Simulation summary

- α-Ga<sub>2</sub>O<sub>3</sub>:Sb (R-3c) with Sb_Ga on 3.12% of Ga sites, 1.3×10²¹ cm⁻³, periodically doped with neutral impurities, r2SCAN cell parameters from before doping, excluding SOC: LAK on r²SCAN geometries (remark: not checked against measurements) host-core-aligned shift of the valence band maximum (VBM) with doping -0.016 eV, valence-band-edge spectral weight after doping 95 %, VBM weight on Sb 0.5 %
- GaSb (F-43m) with Si on 6.25% of the Ga sites (1.1×10²¹ cm⁻³), periodic array of neutral dopants, at the undoped r2SCAN+rVV10 lattice, no spin-orbit coupling: LAK on r²SCAN geometries (remark: not checked against measurements) host-core-aligned shift of the valence band maximum (VBM) with doping -0.099 eV, valence-band-edge spectral weight after doping 98 %, VBM weight on Si 0.7 %, energy shift of the bottom of the conduction band on doping, with the cores of the host atoms lined up -0.194 eV, band-unfolding weight of the CBM state 91 %, percentage contribution of silicon to the conduction band minimum (CBM) 5.2 %
- 2H-MoSe2 (P63/mmc) with S on 6.25% of the Se sites (2.0×10²¹ cm⁻³), bulk layered crystal, periodic array of neutral dopants, at the undoped r2SCAN+rVV10 lattice, no spin-orbit coupling: HSE06 on r²SCAN+rVV10 geometries (remark: not checked against measurements) host-core-aligned shift of the valence band maximum (VBM) with doping 0.012 eV, valence-band-edge spectral weight after doping 100 %, VBM weight on S 2.3 %, energy shift of the bottom of the conduction band on doping, with the cores of the host atoms lined up 0.017 eV, band-unfolding weight of the CBM state 95 %, percentage contribution of sulfur to the conduction band minimum (CBM) 1.0 %
- InAlP<sub>2</sub> (space group P-4m2) with 12.5% of the In atoms replaced by Ge (1.4×10²¹ cm⁻³), long-range-ordered alloy, regularly spaced neutral dopants, constrained to the pristine r2SCAN cell, no SO coupling: r2SCAN (remark: not checked against measurements) host-core-aligned shift of the valence band maximum (VBM) with doping -0.055 eV, valence-band-edge spectral weight after doping 96 %, VBM weight on Ge 0.7 %, valence band edge spin splitting (minority minus majority) 0.023 eV, energy shift of the bottom of the conduction band on doping, with the cores of the host atoms lined up -0.098 eV, band-unfolding weight of the CBM state 96 %
- γ-InSe (R3m) with Si on 6.25% of the In sites (1.1×10²¹ cm⁻³), bulk layered crystal, periodic array of neutral dopants, site beside 3 Se and 1 In (in its layer's upper half, along z), at the undoped r2SCAN+rVV10 lattice, site symmetry 3m, no spin-orbit coupling: HSE06 on r²SCAN+rVV10 geometries (remark: not checked against measurements; another form is close in energy, and other methods may prefer it) host-core-aligned shift of the valence band maximum (VBM) with doping -0.090 eV, valence-band-edge spectral weight after doping 96 %, VBM weight on Si 0.9 %, energy shift of the bottom of the conduction band on doping, with the cores of the host atoms lined up -0.432 eV, band-unfolding weight of the CBM state 63 %, percentage contribution of silicon to the conduction band minimum (CBM) 12 %